Computed values

Calculations on La2Ni4PdAs3 (P-4m2) with DFT (r2SCAN) yield a 4d-projected electron count per Pd site in the occupied bands of 9.3, a Pd 4d-band center vs. E_F (occupied states) of -3.07 eV, a 4s-projected electron count per As site in the occupied bands of 1.5, an As 4s-band center vs. E_F (occupied states) of -11.68 eV, a 4p-projected electron count per As site in the occupied bands of 3.8 and an As 4p-band center vs. E_F (occupied states) of -4.03 eV. With r2SCAN + spin-orbit coupling, we obtain for LiTlHg2S4 (I-42m) a r2SCAN band gap with spin-orbit coupling of 0.76 eV.